- cubic Rh3Nb (space group Pm-3m), (111)-oriented surface, 4.4 Å thick film: r2SCAN ⟨dNN⟩ 2.540 Å, slab thickness d between the centres of the outermost atoms 2.147 Å, shortest interatomic contact 2.540 Å
- monoclinic In2AlGaMg2O8 (space group Cm): HSE06 mean bond length at the Al site for 6-fold coordination 1.981 Å, mean bond length at the In site for 6-fold coordination 2.145 Å
- tetragonal Pt14MnNb (space group P4/mmm), Al_Pt defect (site 1 of 5), sublattice concentration 1/28: optPBE-vdW (remark: doubtful) total magnetic moment per cell 8.508 μ_B
- orthorhombic MoVTi4 (space group Amm2): PBEsol (remark: doubtful: the cell and its end members may not have kept one structure) formation energy referenced to the Cmmm phases of V5Mo and Ti5Mo 57.41 meV atom⁻¹
- Zr4Zn3Al (space group P4/mmm): r2SCAN formation energy from the elements -0.3 eV/atom
- orthorhombic Al2GaInP4 (space group P222_1), Zn_Ga defect, sublattice concentration 1/4: r2SCAN0 calculated highest occupied to lowest unoccupied eigenvalue gap 0.000 eV, largest single-site spin moment (m_max) 0.132 μ_B
- trigonal Co3Ru2 (space group P3m1): LDA density of states within about 0.4 eV of the Fermi energy 1.148 states/eV per atom, spin polarization P close to the Fermi level -13.42 %, largest single-site spin moment (m_max) 1.622 μ_B
- tetragonal IrMnTi4 (space group P4/mmm): MACE-MPA-0 (machine-learned potential) compression modulus 169 GPa
- trigonal La3N2S (space group P-3m1), neutral C_i defect, 24-atom host supercell: r2SCAN+SOC density of states within about 0.4 eV of the Fermi energy 0.223 states/eV per atom
- monoclinic C3Sn3Si2 (space group Cm): HSE06 (remark: doubtful: it includes the strain energy of another functional's geometry) formation energy from the elements 0.6 eV/atom
- monoclinic MoTa7 (space group P2/m): PBEsol density of states within about 0.4 eV of the Fermi energy 1.203 states/eV per atom
- Rh4Ni5 (space group I4/mmm): PBEsol polycrystalline transverse sound velocity 3.280 km/s, Debye temperature (elastic) 477.2 K
- trigonal CrMgRbBr6 (space group P312), (11-20)-oriented surface, 13.3 Å thick film: HISS net magnetization 0.3 μ_B/atom
- Ta3V2N5 (space group P-6m2), C substituting for N (site 1 of 3), 1 in 20: WC density of states within about 0.4 eV of the Fermi energy 0.254 states/eV per atom
- YCuBi2 (space group P4/nmm): LDA (remark: doubtful) density of states within about 0.2 eV of the Fermi energy 0.340 states/eV per atom
- Y6GaBi2 (space group P-62m), neutral Ga interstitial, 27-atom cell, from the pure elements: r2SCAN+D3(BJ)-ATM E_form -0.4 eV